First-principles data

Hf2ZrSiO8 in P2 was studied in r2SCAN meta-GGA, where its Si-site bond length averaged over the 6 nearest neighbours equals 1.829 Å.